First-principles data

crystal; theory; work per unit area to separate the interface into two free surfaces [J m-2]; smallest cross-interface atomic separation [Å]; dipole-induced potential shift at the interface [eV]
Fm-3m Na2Te(111) on P63/mmc BN(0001); r2SCAN+rVV10; 0.257; 2.90; 0.212